Calculated properties

Within r²SCAN+U, CaCoNpO6 (P-31c, #163) is found to have a ΔEf of -2.36 eV per atom.